At the PBEsol level, neutral V_{I} (4-fold site) in barium iodide (P31m, #157) (27-atom supercell, Ba-rich conditions) (remark: doubtful: it includes the strain energy of another functional's geometry) shows a formation energy of 0.55 eV.
At the SevenNet-l3i5 (machine-learned potential) level, a neutral Al vacancy (site 3 of 3) in InAl2P3 (Pmm2) (24-atom cell, from the pure elements) shows a formation energy of 4.14 eV.
At the MACE-MPA-0 (machine-learned potential) level, neutral V_{Ga} (site 2 of 4) in Al2Ga4N5P (P3m1, #156) (relative to the pure elements, supercell of 36 atoms) shows a formation energy of 3.80 eV.
According to PBE+D3, a neutral S vacancy (site 3 of 3) in Cd6ZnS7 (R3) (28-atom cell, from the pure elements) (remark: doubtful: it includes the strain energy of another functional's geometry) has a formation energy of 2.58 eV.
According to PBE, a neutral C interstitial in Ru (Fm-3m) (27-atom cell, from the pure elements) (remark: doubtful: it includes the strain energy of another functional's geometry) has a formation energy of 1.24 eV.
At the SevenNet-l3i5 (machine-learned potential) level, neutral V_{Ta} (site 1 of 4) in CN2Ta3 (Pmm2, #25) (relative to the pure elements, supercell of 24 atoms) shows a formation energy of 3.59 eV.
At the PBE+D3(BJ) level, neutral S_{Se} (next to 3 Nb) in NbS2Se2W (P3m1, #156) (relative to the pure elements, supercell of 24 atoms) shows a formation energy of -0.56 eV.
According to PET-OMat-S+D3(BJ) (machine-learned potential), neutral V_{Se} in Hg2S2SeZn (P3m1, #156) (relative to the pure elements, supercell of 24 atoms) has a formation energy of 1.07 eV.
At the r²SCAN level, neutral V_{Si} (site 2 of 3) in C2Ge3Si3Sn2 (P1, #1) (relative to the pure elements, supercell of 30 atoms) (remark: doubtful: it includes the strain energy of another functional's geometry) shows a formation energy of 3.26 eV.
At the PW91 level, neutral Pb_{Ti} in tetragonal PTO (relative to the pure elements, supercell of 30 atoms) (remark: doubtful: it includes the strain energy of another functional's geometry) shows a formation energy of 9.04 eV.
At the r²SCAN level, neutral V_{In} in spinel magnesium indium oxide (relative to the pure elements, supercell of 28 atoms) shows a formation energy of 8.93 eV.
According to r²SCAN, neutral Ta_{Mo} in a sheet of MoS4Ta (relative to the pure elements, supercell of 36 atoms) has a formation energy of -0.74 eV.